Simulation summary

| compound | case | theory | remark | net Ru GPC at 100 °C [atoms/nm²] | net Ru GPC at 200 °C [atoms/nm²] | net Ru GPC at 300 °C [atoms/nm²] | net Ru GPC at 400 °C [atoms/nm²] |
|---|---|---|---|---|---|---|---|
| thermal ALD of Ru on Ru(10-11) from Ru(chd)(CO)3, then N2H4 | doses: 10 Pa for 2 s then 100 Pa for 10 s, with 5 s purges, chd: 1,3-cyclohexadiene | a mean-field microkinetic model on optB88-vdW//rev-vdW-DF2 (worse than guessing on published processes) | this model missed its lab check; the precursor already loosens a ligand as it lands; the model has no sink for the precursor's carbon, so any that stays limits growth; unlimited, CVD-like growth from an endless supply of gas, with solid C favoured | 4.0 | 2900 | 110000 | 86000 |